Simulation summary

Hf2NbMn3 (Amm2)
functional: r²SCAN
Hf-5d N(EF) per eV per Hf atom: 0.84
Nb-4d N(EF) per eV per Nb atom: 0.67
Mn-3d N(EF) per eV per Mn atom: 0.66

Ti3VIn2 (P-3m1)
functional: r²SCAN
Ti-3d N(EF) per eV per Ti atom: 0.96
V-3d N(EF) per eV per V atom: 0.86
In-5s N(EF) per eV per In atom: 0.007
In-5p N(EF) per eV per In atom: 0.065

Ni3B (Cmcm)
functional: r²SCAN
Ni-3d N(EF) per eV per Ni atom: 0.67
B-2p N(EF) per eV per B atom: 0.22

HfTa5Nb6 (Immm)
functional: r²SCAN
Hf-5d N(EF) per eV per Hf atom: 1.18
Ta-5d N(EF) per eV per Ta atom: 1.10
Nb-4d N(EF) per eV per Nb atom: 1.25

AgZnGaAl2 (P21/m)
functional: r²SCAN
Ag-4d N(EF) per eV per Ag atom: 0.042
Zn-3d N(EF) per eV per Zn atom: 0.007
Ga-4s N(EF) per eV per Ga atom: 0.095
Ga-4p N(EF) per eV per Ga atom: 0.26
Al-3p N(EF) per eV per Al atom: 0.27

Eu2CoAl4Ge2 (I4/mmm)
functional: r²SCAN
Eu-5d N(EF) per eV per Eu atom: 0.55
Eu-4f N(EF) per eV per Eu atom: 0.77
Co-3d N(EF) per eV per Co atom: 0.30
Al-3p N(EF) per eV per Al atom: 0.25
Ge-4s N(EF) per eV per Ge atom: 0.011
Ge-4p N(EF) per eV per Ge atom: 0.28

La3MnCo8 (R3m)
functional: r²SCAN
La-5d N(EF) per eV per La atom: 0.40
La-4f N(EF) per eV per La atom: 0.087
Mn-3d N(EF) per eV per Mn atom: 0.21
Co-3d N(EF) per eV per Co atom: 0.78

Sr6Pd5 (Immm)
functional: r²SCAN
Sr-4d N(EF) per eV per Sr atom: 0.32
Pd-4d N(EF) per eV per Pd atom: 0.080

CrFe2Ni (I-4m2)
functional: r²SCAN
Cr-3d N(EF) per eV per Cr atom: 0.61
Fe-3d N(EF) per eV per Fe atom: 0.67
Ni-3d N(EF) per eV per Ni atom: 0.35

AgPd3S4 (P42/m)
functional: r²SCAN
Ag-4d N(EF) per eV per Ag atom: 0.30
Pd-4d N(EF) per eV per Pd atom: 0.17
S-3p N(EF) per eV per S atom: 0.30

Zr4InBi2 (I-42d)
functional: r²SCAN
Zr-4d N(EF) per eV per Zr atom: 1.19
In-5s N(EF) per eV per In atom: 0.014
In-5p N(EF) per eV per In atom: 0.26
Bi-6s N(EF) per eV per Bi atom: 0.008
Bi-6p N(EF) per eV per Bi atom: 0.10

Ni2ZnGa2 (P-3m1)
functional: r²SCAN
Ni-3d N(EF) per eV per Ni atom: 0.44
Zn-3d N(EF) per eV per Zn atom: 0.017
Ga-4s N(EF) per eV per Ga atom: 0.048
Ga-4p N(EF) per eV per Ga atom: 0.29